Computed values

[hybrid DFT (HSE06)] HgZn2Te3 [P3m1]: min. optical phonon freq. at Γ (imag. as negative) = 27.07 cm-1